Simulation summary

## bare Mo(110), ordered monolayer of the amine C12H27N (R-NH2 → RNH2*, R = dodecyl), 4.09 molecules per nm², 2 per cell
optB88-vdW on rev-vdW-DF2 geometries results
remark: not checked against measurements; noisy by about 0.05 eV
work function of the unfunctionalized surface: 4.85 eV

## clean Cu(111), ordered monolayer of the thiol C11H24S (R-SH → RS* + ½ H2, R = undecyl), surface density 4.55 molecules per nm², 1 in each cell
optB88-vdW on rev-vdW-DF2 geometries results
remark: not checked against measurements; noisy by about 0.05 eV
work function of the unfunctionalized surface: 5.09 eV